| crystal | case | method | d(F–Si) for the bond to the surface before the kick [angstrom] | initial Bader charge of the F recoil atom [e] |
|---|---|---|---|---|
| hydrogen-terminated silicon (100)-(2×1) with singly capped dimer atoms and 1.7 × 10¹⁴ cm⁻² of fluorine in place of hydrogen | recoil ejection of F from the surface, outermost F atom with 1 F-Si bond to the surface, recoil along the outward surface normal, 1.18 nm² cell, 0 K | DFT-r2SCAN | 1.62 | -0.86 |